Computed values

formula & system & functional & remark & pKa at 25 °C \\
\hline
[Fe(C$_6$H$_5$O$_7$)(H$_2$O)$_3$]⁻ = [Fe(C$_6$H$_5$O$_7$)(OH)(H$_2$O)$_2$]²⁻ + H⁺ (aqueous) & ligand, in any protonation state: citrate & LC-ωPBE-D3(BJ)/SMD//B3LYP-D4 with no outer waters and a literature proton hydration energy & the same calculation in ωB97M-V/SMD missed its lab check; the method's mean absolute error on like measurements is 4.1 log units & 12.7 \\
the aqueous equilibrium [La(C2O4)(H2O)7]⁺ ⇌ [La(C2O4)(OH)(H2O)5] + H2O + H⁺ & ligand, in any protonation state: oxalate & ωB97M-V/C-PCM//B3LYP-D4 with no outer waters and a literature proton hydration energy & the same calculation in ωB97M-V/SMD missed its lab check & 11.9 \\